Task: estimate the r²SCAN+rVV10 result for a single Ag adatom on Ru(0001) under 1.5% of biaxial compression (remark: this method missed its lab check on metal adatoms; the program warned about an electronic state).
Answer: energy change on adsorbing an isolated atom on the surface (negative if bound) -2.996 eV

Task: estimate the DFT-PBEsol result for a single Mo adatom on the Al_0.75Pb_0.25 top layer of Al(111) (remark: the same calculation in r2SCAN+rVV10 missed its lab check on metal adatoms; the adatom is metastable, as it's lower once it enters or rearranges the surface; functionals disagree on its spin; the added element's arrangement is assumed).
Answer: energy change on adsorbing an isolated atom on the surface (negative if bound) -4.549 eV

Task: estimate the DFT-PBEsol result for a single W adatom on Cu(111) with Mg in a quarter of its top layer (remark: the same calculation in r2SCAN+rVV10 missed its lab check on metal adatoms; functionals disagree on its spin; the added element's arrangement is assumed).
Answer: energy change on adsorbing an isolated atom on the surface (negative if bound) -4.175 eV